Simulation summary

When Cu at the W Σ3 (112) symmetric tilt GB with [1-10] tilt axis (bcc) (one solute per 0.74 nm² of boundary area) is calculated with DFT-r2SCAN (remark: not checked against measurements), the surface segregation energy from a substitutional site in bulk W, solute left at its as-cleaved site (negative if bound) is -1.46 eV.